Computed values

Compound, Space group, Case, Theory, Result
orthorhombic V2ZrCrO6, Ibca, -, Boltzmann equation in r2SCAN, "Wigner coherence term as a fraction of the total lattice thermal conductivity at 300 K (r2SCAN, Boltzmann transport) 12.01 %; r2SCAN BTE mode-averaged phonon linewidth normalized by frequency at 300 K 1.94 %"
Ti2C, Fd-3m, (111) surface, DFT (r2SCAN), specific surface energy 2.46 J/m2